DFT results

r²SCAN run on Zn diffusion along the Σ3 (111)[1-10] symmetric tilt grain boundary in bcc Mo (remark: this method missed its lab check) finished: segregation energy relative to the most stable site in bulk Mo (negative = favourable) = -0.61 eV